First-principles data

compound  symmetry  method  bulk modulus [GPa]
SnSi6C3  Cm  PET-OMAD-S (machine-learned potential)  125
LaY3O6  Pm  DFT (PBE)  126